We ran r²SCAN+rVV10 on the etch step (*Ge)2GeBr2 + F(g) → (*Ge)GeBr2F + *Ge• (F• breaking the Ge-Ge back bond; once the site has reacted with 1 Br2) on Ge(111), with one Br on each top Ge atom (1.25 nm² cell) (remark: not checked against measurements; an adsorbed atom starts beneath the surface; includes the strain of a crowded layer; other bonds change too) and found that its E(product) − E(separated reactants) is -5.15 eV.
We ran r²SCAN+rVV10 on the etch step (*Ge)2(*SiH)Ge• + Cl2(g) → (*Ge)2(*SiH)GeCl + Cl(g) (the dangling bond taking Cl from Cl2) on Si0.5Ge0.5(100)-(2×1), with one H on each dimer atom (1.22 nm² cell) (remark: not checked against measurements; one random arrangement of the alloy; other bonds change too; without the halogen atom's spin-orbit coupling) and found that its overall reaction energy (isolated reactants to isolated products) is -1.23 eV and its energy change on forming the adsorbed products from the separated reactants is -2.89 eV.